[GGA-PBEsol] Zr2PtNiGe2 (P-4m2): C13 = 115.0 GPa, C33 = 242.9 GPa, C44 = 82.00 GPa, Poisson's ratio (Hill) = 0.293, longitudinal sound velocity vl (polycrystalline) = 5.295 km s⁻¹, polycrystalline shear wave velocity = 2.863 km s⁻¹
[GGA-PBEsol] K3Ag3P2 (R-3m): C13 = 20.18 GPa, C33 = 55.94 GPa, C44 = 12.81 GPa, Poisson's ratio (Hill) = 0.313, longitudinal sound velocity vl (polycrystalline) = 3.340 km s⁻¹, polycrystalline shear wave velocity = 1.742 km s⁻¹
[HSE] SrIrZn (P-6m2): C13 = 36.43 GPa, C33 = 77.16 GPa, C44 = 26.52 GPa, Poisson's ratio (Hill) = 0.321, longitudinal sound velocity vl (polycrystalline) = 3.574 km s⁻¹, polycrystalline shear wave velocity = 1.836 km s⁻¹
[HSE] Mg2AgAlSe4 (I-42m): C13 = 45.59 GPa, C33 = 64.33 GPa, C44 = 25.49 GPa, Poisson's ratio (Hill) = 0.345, longitudinal sound velocity vl (polycrystalline) = 4.365 km s⁻¹, polycrystalline shear wave velocity = 2.125 km s⁻¹
[GGA-PBEsol] Li2MgCdN2 (R3m): C13 = 80.22 GPa, C33 = 146.3 GPa, C44 = 79.47 GPa, Poisson's ratio (Hill) = 0.262, longitudinal sound velocity vl (polycrystalline) = 6.310 km s⁻¹, polycrystalline shear wave velocity = 3.586 km s⁻¹
[GGA-PBEsol] Mg2SnS3 (P-3m1): C13 = 50.82 GPa, C33 = 127.6 GPa, C44 = 48.38 GPa, Poisson's ratio (Hill) = 0.266, longitudinal sound velocity vl (polycrystalline) = 5.806 km s⁻¹, polycrystalline shear wave velocity = 3.277 km s⁻¹
[HSE] Ge3Si4C7 (R3m): C13 = 58.97 GPa, C33 = 531.2 GPa, C44 = 158.6 GPa, Poisson's ratio (Hill) = 0.170, Vickers hardness (empirical model) = 27.68 GPa, longitudinal sound velocity vl (polycrystalline) = 10.14 km s⁻¹
[HSE] ZrRh2Cu (P4/mmm): C13 = 160.2 GPa, C33 = 289.2 GPa, C44 = 102.4 GPa, Poisson's ratio (Hill) = 0.305, longitudinal sound velocity vl (polycrystalline) = 5.569 km s⁻¹, polycrystalline shear wave velocity = 2.950 km s⁻¹
[GGA-PBEsol] W2IrCo (I4/mmm): C13 = 227.2 GPa, C33 = 558.0 GPa, C44 = 207.4 GPa, Poisson's ratio (Hill) = 0.289, longitudinal sound velocity vl (polycrystalline) = 5.446 km s⁻¹, polycrystalline shear wave velocity = 2.967 km s⁻¹
[GGA-PBEsol] ZnBi2SnO6 (R3): C13 = 50.41 GPa, C33 = 125.8 GPa, C44 = 29.72 GPa, Poisson's ratio (Hill) = 0.367, longitudinal sound velocity vl (polycrystalline) = 4.018 km s⁻¹, polycrystalline shear wave velocity = 1.842 km s⁻¹
[DFT-LDA] Cs2K2Mg4SbP3 (I4mm): C13 = 16.98 GPa, C33 = 32.74 GPa, C44 = 8.76 GPa, Poisson's ratio (Hill) = 0.261, longitudinal sound velocity vl (polycrystalline) = 3.784 km s⁻¹, polycrystalline shear wave velocity = 2.151 km s⁻¹
[GGA-PBEsol] LiTlGeF6 (P312): C13 = 20.45 GPa, C33 = 48.31 GPa, C44 = 12.82 GPa, Poisson's ratio (Hill) = 0.320, longitudinal sound velocity vl (polycrystalline) = 3.155 km s⁻¹, polycrystalline shear wave velocity = 1.625 km s⁻¹
[GGA-PBEsol] Mg2Cd4ZnS7 (R3m): C13 = 43.23 GPa, C33 = 102.1 GPa, C44 = 16.10 GPa, Poisson's ratio (Hill) = 0.361, longitudinal sound velocity vl (polycrystalline) = 4.647 km s⁻¹, polycrystalline shear wave velocity = 2.168 km s⁻¹
[HSE] MgYSn2 (P4/mmm): C13 = 42.82 GPa, C33 = 114.6 GPa, C44 = 23.87 GPa, Poisson's ratio (Hill) = 0.327, longitudinal sound velocity vl (polycrystalline) = 3.914 km s⁻¹, polycrystalline shear wave velocity = 1.986 km s⁻¹
[GGA-PBEsol] Na2SrSiO4 (I-42m): C13 = 56.79 GPa, C33 = 122.0 GPa, C44 = 27.59 GPa, Poisson's ratio (Hill) = 0.343, longitudinal sound velocity vl (polycrystalline) = 5.549 km s⁻¹, polycrystalline shear wave velocity = 2.714 km s⁻¹
[GGA-PBEsol] ScIn3Se6 (R3): C13 = 47.78 GPa, C33 = 91.20 GPa, C44 = 16.89 GPa, Poisson's ratio (Hill) = 0.365, longitudinal sound velocity vl (polycrystalline) = 4.024 km s⁻¹, polycrystalline shear wave velocity = 1.853 km s⁻¹
[WC] RbLi2As (R-3m): C13 = -0.47 GPa, C33 = 35.42 GPa, C44 = 4.80 GPa, Poisson's ratio (Hill) = 0.221
[GGA-PBEsol] RbScSe2 (R-3m): C13 = 25.41 GPa, C33 = 83.26 GPa, C44 = 28.06 GPa, Poisson's ratio (Hill) = 0.246, longitudinal sound velocity vl (polycrystalline) = 4.184 km s⁻¹, polycrystalline shear wave velocity = 2.430 km s⁻¹
[HSE] TiCd2Sn (P4/mmm): C13 = 56.63 GPa, C33 = 126.3 GPa, C44 = 41.69 GPa, Poisson's ratio (Hill) = 0.298, longitudinal sound velocity vl (polycrystalline) = 4.139 km s⁻¹, polycrystalline shear wave velocity = 2.220 km s⁻¹
[r²SCAN] HfN (P63/mmc): C13 = 129.6 GPa, C33 = 597.8 GPa, C44 = 132.2 GPa, Poisson's ratio (Hill) = 0.245, longitudinal sound velocity vl (polycrystalline) = 6.113 km s⁻¹, polycrystalline shear wave velocity = 3.554 km s⁻¹ [experiment: HfN (cubic, Fm-3m): Poisson's ratio 0.25]
[GGA-PBEsol] ordered CaSe0.8Te0.2 (I4/m): C13 = 17.58 GPa, C33 = 110.9 GPa, C44 = 24.83 GPa, Poisson's ratio (Hill) = 0.230, longitudinal sound velocity vl (polycrystalline) = 4.774 km s⁻¹, polycrystalline shear wave velocity = 2.826 km s⁻¹
[GGA-PBEsol] ordered AlP0.8As0.2 (I-4m2): C13 = 63.80 GPa, C33 = 123.3 GPa, C44 = 57.57 GPa, Poisson's ratio (Hill) = 0.275, Vickers hardness (empirical model) = 6.702 GPa, longitudinal sound velocity vl (polycrystalline) = 7.347 km s⁻¹
[GGA-PBEsol] Zn7SeTe6 (R3m): C13 = 30.03 GPa, C33 = 96.10 GPa, C44 = 21.52 GPa, Poisson's ratio (Hill) = 0.295, longitudinal sound velocity vl (polycrystalline) = 3.851 km s⁻¹, polycrystalline shear wave velocity = 2.075 km s⁻¹
[GGA-PBEsol] Ti2NbBi (P4/mmm): C13 = 76.86 GPa, C33 = 233.8 GPa, C44 = 64.12 GPa, Poisson's ratio (Hill) = 0.285, longitudinal sound velocity vl (polycrystalline) = 4.872 km s⁻¹, polycrystalline shear wave velocity = 2.670 km s⁻¹